Computed values

crystal  symmetry  case  theory  remark  result
La8SbP3Te4  #166  neutral missing P atom, 32-atom cell, from the pure elements  r2SCAN+SOC  doubtful: it includes the strain energy of another functional's geometry  formation enthalpy 4.59 eV
InSbTe2  #160  -  DFT-PBEsol  -  lowest zone-center optical phonon frequency (negative if imaginary) 54.52 cm⁻¹
Ca2MnBr6  #12  freestanding sheet, 2 layers  r2SCAN+rVV10  -  maximum spin magnetic moment on a single atom 4.623 μB
SrLa7(100) surface  #71  7.4 Å film  DFT-PBEsol  doubtful  D(E) averaged from about 0.2 eV below to about 0.2 eV above E_F 1.545 states/eV per atom